Simulation summary

compound & symmetry & case & functional & remark & result \\
\hline
rutile SnO$_2$ & P4$_2$/mnm & oxygen-site sulfur, spin magnetic moments of 0 and 1 μB in charge states +2 and +1, respectively, metastable in charge state +2 & DD-r2SCAN & one charge is never the lowest (negative U); a lower electronic state was found; one vibration describes it poorly; from an extrapolated curve; such values missed their lab check & HR factor, q = +1, starting at the q = +2 geometry 96 \\
monoclinic HfO$_2$ & - & hafnium-site vacancy next to the hydrogen interstitial, spin magnetic moments of 0 and 1 μB in charge states -1 and -2, respectively, metastable in charge state -2 & DFT-r2SCAN & one charge is never the lowest (negative U); one vibration describes it poorly; from an extrapolated curve; such values missed their lab check & HR factor, q = -1, starting at the q = -2 geometry 36; HR factor, q = -2, starting at the q = -1 geometry 120 \\
alpha-quartz SiO2 & P3221 & Al on Si's site next to a vacancy of O, net spin 0 μB at charge +1 and 1 μB at charge 0, in a metastable form at charge 0 & DFT-r2SCAN & one charge is never the lowest (negative U); one vibration describes it poorly; such values missed their lab check & HR factor, q = +1, starting at the q = 0 geometry 57; effective phonon energy ħΩ in charge state +1, along the +1/0 configuration coordinate 26 meV; effective phonon energy ħΩ in charge state 0, along the +1/0 configuration coordinate 37 meV; PL band width W(0 K) for hole capture by the 0 state 0.67 eV \\
w-AlN & - & aluminum-site carbon, spin magnetic moments of 1 and 0 μB in charge states +2 and +1, respectively & DFT-r2SCAN & one vibration describes it poorly; one charge would lose its carrier to a band; from an extrapolated curve; such values missed their lab check & HR factor, q = +2, starting at the q = +1 geometry 36 \\
β-Ga2O3 & C2/m & N on O's site next to a vacancy of Ga, on the Ga site with 4 O neighbours at a mean 1.84 Å and the O site with 3 Ga neighbours at a mean 1.87 Å, net spin 1 μB at charge +1 and 2 μB at charge 0, in a metastable form at charge +1 & HISS & it has rearranged away from the named sites; the same atoms are lower as another defect; one charge is never the lowest (negative U); one vibration describes it poorly; from an extrapolated curve; such values missed their lab check & HR factor, q = 0, starting at the q = +1 geometry 95 \\
β-Si3N4 & P63/m & Mg on Si's site next to Si on N's site, on the N site with 3 Si neighbours at a mean 1.74 Å, net spin 0 μB at charge +3 and 1 μB at charge +2 & HISS & it has rearranged away from the named sites; one vibration describes it poorly; such values missed their lab check & HR factor, q = +3, starting at the q = +2 geometry 41; effective phonon energy ħΩ in charge state +3, along the +3/+2 configuration coordinate 23 meV; HR factor, q = +2, starting at the q = +3 geometry 41; effective phonon energy ħΩ in charge state +2, along the +3/+2 configuration coordinate 25 meV; free-to-bound emission linewidth at 0 K (electron capture in charge state +3) 0.44 eV; PL band width W(0 K) for hole capture by the +2 state 0.45 eV \\
zinc-blende GaAs & F$\bar{4}$3m & arsenic-site chlorine, spin magnetic moments of 1 and 0 μB in charge states +1 and 0, respectively & DFT-r2SCAN & one charge is never the lowest (negative U); one vibration describes it poorly; from an extrapolated curve; such values missed their lab check & HR factor, q = +1, starting at the q = 0 geometry 100; HR factor, q = 0, starting at the q = +1 geometry 36 \\
4H-SiC & - & silicon-on-carbon antisite defect next to the hydrogen interstitial, C(h) site, total magnetization 0 μ_B (q = +1) and 1 μ_B (q = 0), metastable structure at q = +1 & HISS & one charge is never the lowest (negative U); one vibration describes it poorly; from an extrapolated curve; such values missed their lab check & HR factor, q = 0, starting at the q = +1 geometry 18 \\
diamond cubic Si & Fd$\bar{3}$m & substitutional gold next to the silicon self-interstitial, spin magnetic moments of 1 and 0 μB in charge states 0 and -1, respectively, metastable in charge state 0 & DFT-r2SCAN & it has rearranged away from the named sites; one charge is never the lowest (negative U); one vibration describes it poorly; from an extrapolated curve; such values missed their lab check & HR factor, q = 0, starting at the q = -1 geometry 38 \\
corundum (Al$_2$O$_3$) & - & oxygen-site carbon next to the hydrogen interstitial, spin magnetic moments of 0 and 1 μB in charge states +3 and +2, respectively, metastable in charge state +2 & DFT-r2SCAN & it has rearranged away from the named sites; one charge is never the lowest (negative U); one vibration describes it poorly; such values missed their lab check & HR factor, q = +3, starting at the q = +2 geometry 30; effective phonon energy ħΩ in charge state +3, along the +3/+2 configuration coordinate 83 meV; HR factor, q = +2, starting at the q = +3 geometry 69; effective phonon energy ħΩ in charge state +2, along the +3/+2 configuration coordinate 57 meV; free-to-bound emission linewidth at 0 K (electron capture in charge state +3) 0.67 eV \\
MgO (magnesium oxide) & Fm$\bar{3}$m & magnesium-site platinum, spin magnetic moments of 1 and 0 μB in charge states -1 and -2, respectively & HISS & one vibration describes it poorly; such values missed their lab check & HR factor, q = -1, starting at the q = -2 geometry 130; effective phonon energy ħΩ in charge state -1, along the -1/-2 configuration coordinate 16 meV; HR factor, q = -2, starting at the q = -1 geometry 99; effective phonon energy ħΩ in charge state -2, along the -1/-2 configuration coordinate 19 meV \\
diamond-cubic Ge & - & substitutional carbon next to substitutional phosphorus, spin magnetic moments of 0 and 1 μB in charge states +1 and 0, respectively & DD-r2SCAN & a lower electronic state was found; the pair isn't bound at some charges; one vibration describes it poorly; from an extrapolated curve; such values missed their lab check & HR factor, q = 0, starting at the q = +1 geometry 33 \\